DFT results

Task: estimate the DFT (r2SCAN) result for CsTe₂O₆ [No. 166] (at 600 K).
Answer: lattice thermal conductivity 1.5 W/(m K), isotopically pure lattice thermal conductivity 1.5 W/(m K), lattice thermal conductivity in 100 nm grains 1.4 W/(m K), lattice thermal diffusivity 0.60 mm²/s, isochoric heat capacity 2.46 MJ/(m³ K) and heat capacity weighted anharmonic linewidth percent of frequency 5.6

Task: estimate the r2SCAN+U result for ErMn₂O₅ [No. 55] (at 600 K).
Answer: lattice thermal conductivity 4.4 W/(m K), isotopically pure lattice thermal conductivity 4.4 W/(m K), lattice thermal conductivity in 100 nm grains 3.2 W/(m K), lattice thermal diffusivity 1.2 mm²/s, isochoric heat capacity 3.54 MJ/(m³ K) and heat capacity weighted anharmonic linewidth percent of frequency 2.7

Q: What does r2SCAN+U give for CoPt₃O₆ [No. 65] (at 300 K)?
A: The lattice thermal conductivity (a) is 27 W/(m K), the lattice thermal conductivity (b) is 22 W/(m K) and the lattice thermal conductivity (c) is 39 W/(m K).

Q: What does DFT (r2SCAN) give for Na₂AgAs [No. 63] (at 300 K)?
A: The lattice thermal conductivity is 1.4 W/(m K), the isotopically pure lattice thermal conductivity is 1.4 W/(m K), the lattice thermal conductivity in 100 nm grains is 1.1 W/(m K), the lattice thermal diffusivity is 0.77 mm²/s, the isochoric heat capacity is 1.76 MJ/(m³ K) and the heat capacity weighted anharmonic linewidth percent of frequency is 4.2.